DFT results

Task: estimate the DFT (r2SCAN) result for S-site P (P(S)) (site 2 of 3) in Sr2Hf3S8 (C2/m) (1 of 16 replaced).
Answer: net spin magnetic moment per cell 1 μ_B and largest local magnetic moment (spin contribution) 0.500 μ_B